Computed values

PBE gives cubic Co3NiSi8 (Pm-3m) a density of states N(E) averaged over approximately E_F ± 0.4 eV of 0.267 states/eV per atom.
PBE predicts that a neutral vacancy on the Zr sublattice in cubic Ni5Zr (F-43m) (calculated in a cell of 24 atoms) (remark: doubtful) has a density of states N(E) averaged over approximately E_F ± 0.4 eV of 1.497 states/eV per atom.